Computed values

Si2H6 on a-HfO2 with 6.7 F per nm² (coverage 0.84 per nm², intact) was studied in RPBE-D3//r2SCAN+rVV10 (remark: not checked against measurements; one small patch, and a learned potential made the glass; the surface is metastable, as it has a lower form), where its electronic adsorption energy ΔE_ads, exothermic negative equals -0.50 eV.